formula, space group, case, theory, remark, result
In2Bi2Se5, P-3m1, -3% biaxial strain in the (0001) plane, SevenNet-0+D3(BJ) (machine-learned potential), -, volume 26 Å^3/atom
ordered CaIn₁.₅Ga₀.₅Te₄, #6, -, PET-OMat-S (machine-learned potential), without LO-TO splitting, highest optical phonon frequency at Γ 204 cm^-1